{"formula": "MgO", "case": "Rh-on-Mg substitution (Rh_Mg), charge 0, spin 1/2, about D4h symmetry, nucleus: Mg with 6 O at 1.98 to 2.12 Å, 4.26 Å from the atom with the most spin, mean of 2 alike", "xc": "HSE06", "remark": "the isotropic part lacks core polarization", "isotropic HFCC of magnesium-25 [MHz]": -4.79, "²⁵Mg axial hyperfine parameter b (A∥ = a + 2b) [MHz]": -0.43}